formula, symmetry, system, method, formation energy [eV per atom]
AgBiTe₂, "R3m, no. 160", -, DFT (PBEsol), 0.0
In₂Al₂SeS₃, "C2/m, no. 12", "C2/m-ordered, unlike-pair fraction 60%", MACE-MPA-0 (machine-learned potential), -0.8